[DD-PBE0 on HSE06 geometries] zincite (ZnO), Ru-on-Zn substitution, charge 0, spin 2, about Cs symmetry, nucleus: Zn with 4 O at 1.96 to 1.97 Å, 3.15 Å from the atom with the most spin, mean of 2 alike: zinc-67 nuclear quadrupole coupling constant (NQCC) = -4.37 MHz, spin-up minus spin-down electron count in the atom's Voronoi cell = 0.011 electrons